Calculated properties

* capture of a free electron by vapor-phase AlH2(OH) with dissociation to AlH2⁻ + OH: r2SCAN-D4//ωB97X-D3(BJ) (remark: not checked against measurements) 0 K thermochemical limit for the reaction 4.41 eV
* gas-phase ion-pair formation e⁻ + In(C5Me5)Me2 → InMe2⁺ + C5Me5⁻ + e⁻: r2SCAN-D4//ωB97X-D3(BJ) (remark: not checked against measurements) 0 K thermochemical limit for the reaction 6.82 eV
* gas-phase dissociative ionization e⁻ + TiCp(NMe2)3 → Ti(NMe2)3 + Cp⁺ + 2 e⁻: ωB97M-V//ωB97X-D3(BJ) (remark: not checked against measurements) 0 K thermochemical limit for the reaction 11.59 eV
* the gas-phase dissociative electron attachment e⁻ + ScCl3(NHMe2) → ScCl2(NHMe2) + Cl⁻: PBE0-D3(BJ)//ωB97X-D3(BJ) (remark: not checked against measurements) 0 K thermochemical limit for the reaction 1.79 eV
* gas-phase dissociative electron attachment e⁻ + Hf(NMe2)(OH)2 → Hf(NMe2)(OH) + OH⁻: CCSD(T)//ωB97X-D3(BJ) (remark: not checked against measurements) 0 K thermochemical limit for the reaction 3.61 eV
* InCl(NC4H8)⁺ (weakly bound adduct) + Cl + 2e⁻ channel in electron-impact ionization of gas-phase InCl2(NC4H8), ligand: pyrrolidino: B2GP-PLYP-D3(BJ)//ωB97X-D3(BJ) (remark: not checked against measurements) 0 K thermochemical limit for the reaction 8.45 eV
* gas-phase dissociative electron attachment e⁻ + BMe2(OtBu) → BMe(OtBu)⁻ + CH3: PBE0-D3(BJ)//ωB97X-D3(BJ) (remark: not checked against measurements) 0 K thermochemical limit for the reaction 4.15 eV
* gas-phase electron-impact dissociative ionization RhF(OH) + e⁻ → F⁺ + Rh(OH) + 2e⁻: PBE0-D3(BJ)//ωB97X-D3(BJ) (remark: not checked against measurements) 0 K thermochemical limit for the reaction 21.79 eV
* the gas-phase dissociative electron attachment e⁻ + GaH2 → GaH + H⁻: r2SCAN-D4//ωB97X-D3(BJ) (remark: not checked against measurements) 0 K thermochemical limit for the reaction 1.17 eV
* gas-phase electron-impact dissociative ionization InOBr + e⁻ → Br⁺ + InO + 2e⁻: B2GP-PLYP-D3(BJ)//ωB97X-D3(BJ) (remark: not checked against measurements) 0 K thermochemical limit for the reaction 14.53 eV
* gas-phase dissociative electron attachment e⁻ + Ru(CO)3(CNMe) → Ru(CO)3⁻ + CNMe, CNMe: methyl isocyanide: B2GP-PLYP-D3(BJ)//ωB97X-D3(BJ) (remark: not checked against measurements) 0 K thermochemical limit for the reaction 0.17 eV
* gas-phase dissociative electron attachment e⁻ + SiH(OMe)3 → SiH(OMe)2⁻ + OCH3: r2SCAN-D4//ωB97X-D3(BJ) (remark: not checked against measurements) 0 K thermochemical limit for the reaction 3.75 eV